First-principles data

Sc₂Rh₃Si (space group P6₃/mmc, hexagonal) | DFT-r2SCAN | N(EF) 0.50 per eV per atom
TaNbAu (space group P2₁/m, monoclinic) | DFT-r2SCAN | N(EF) 0.67 per eV per atom
Ti₃CrIn₂C₂ (space group P3m1, trigonal) | DFT-r2SCAN | N(EF) 0.29 per eV per atom
Ba5LaPd4 (space group C2/m) | DFT-r2SCAN | N(EF) 0.54 per eV per atom
Au₃Ga₂Al (space group Pmmn, orthorhombic) | DFT-r2SCAN | N(EF) 0.28 per eV per atom
ScCoAl (space group Amm2, orthorhombic) | DFT-r2SCAN | N(EF) 0.58 per eV per atom
NbSe₄ (space group P4/mcc, tetragonal) | DFT-r2SCAN | N(EF) 0.23 per eV per atom
Sc₆FeIn₂ (space group P-62m, hexagonal) | DFT-r2SCAN | N(EF) 0.60 per eV per atom
Sc₅VRu₆ (space group Cmmm, orthorhombic) | DFT-r2SCAN | N(EF) 0.65 per eV per atom
TaMn₂Pt (space group P4/mmm, tetragonal) | DFT-r2SCAN | N(EF) 0.48 per eV per atom
NbMo₄Ir₅ (space group P4/mmm, tetragonal) | DFT-r2SCAN | N(EF) 0.55 per eV per atom
CaZn4Sn3 (space group P4/mmm) | DFT-r2SCAN | N(EF) 0.30 per eV per atom
Fe2Co2Al (space group R-3m) | DFT-r2SCAN | N(EF) 0.41 per eV per atom
TaW (space group P-1) | DFT-r2SCAN | N(EF) 0.75 per eV per atom
FeCo₂Ir (space group P4/mmm, tetragonal) | DFT-r2SCAN | N(EF) 0.66 per eV per atom
Ca2Rh2Sn (space group P4/mbm) | DFT-r2SCAN | N(EF) 0.67 per eV per atom
Ti₄Rh₃Zn (space group P4/mmm, tetragonal) | DFT-r2SCAN | N(EF) 0.83 per eV per atom
TiTa₅Mn₆ (space group Cmmm, orthorhombic) | DFT-r2SCAN | N(EF) 0.40 per eV per atom
SnP₄ (space group P2₁/c, monoclinic) | DFT-r2SCAN | N(EF) 0.18 per eV per atom
Zr3Rh4Cu (space group Pmmm) | DFT-r2SCAN | N(EF) 0.34 per eV per atom
LaAg₃Ti₄O₁₂ (space group Im-3, cubic) | DFT-r2SCAN | N(EF) 0.26 per eV per atom
ScPd6Sn2 (space group C2/m) | DFT-r2SCAN | N(EF) 0.34 per eV per atom
Zr₂Pd₂Zn (space group P4/mbm, tetragonal) | DFT-r2SCAN | N(EF) 0.73 per eV per atom
CoNbTe2 (space group Cmce) | r2SCAN+rVV10 | N(EF) 0.54 per eV per atom
Rh4Zn3Ge (space group R-3m) | DFT-r2SCAN | N(EF) 0.28 per eV per atom
Y₃PdAl₃ (space group C2/m, monoclinic) | DFT-r2SCAN | N(EF) 0.66 per eV per atom
Co₄Ni₁₅Ir (space group P4/mmm, tetragonal) | DFT-r2SCAN | N(EF) 1.05 per eV per atom
Y₃Ir₂Zn (space group P4/mmm, tetragonal) | DFT-r2SCAN | N(EF) 0.52 per eV per atom
Pd8SnGe2 (space group C2/m) | DFT-r2SCAN | N(EF) 0.37 per eV per atom
Ti₅Co₄Ni (space group P4/mmm, tetragonal) | DFT-r2SCAN | N(EF) 0.71 per eV per atom
La₂IrPdZn (space group P4/nmm, tetragonal) | DFT-r2SCAN | N(EF) 0.46 per eV per atom
BaIr₂O₆ (space group R3, rhombohedral) | DFT-r2SCAN | N(EF) 0.29 per eV per atom